First-principles data

Task: estimate the r²SCAN linear response result for WMoCl6 (P312).
Answer: energy width of the spin-wave dispersion from a linear-response (LR) calculation 96 meV, linear-response Curie–Weiss temperature ΘCW -489 K and spin-wave velocity vsw from linear-response theory 36.8 km/s